Calculated properties

Formula, Space group, Case, Method, Energy of formation [eV per atom]
monoclinic Cu4ZnMn2O8Te, "C2/m, no. 12", -, r2SCAN+U, -1.2
Sc3B4C, C2/m, -, r2SCAN, -0.8
tetragonal MnNi6Be3Si2, "P4/nmm, no. 129", -, revTPSS, -0.5
orthorhombic Ba3SiS, "Cmcm, no. 63", -, r2SCAN+rVV10, -1.1
hexagonal Co3ZrO5, "P6_3mc, no. 186", -, r2SCAN+U, -2.0
triclinic K2NaNi3O6, "P-1, no. 2", -, r2SCAN, -1.3
Ra3Bi2O6, Cmcm, no spin, r2SCAN, -2.1
trigonal GeSi2Se6, "P-31m, no. 162", -, r2SCAN+rVV10, -0.3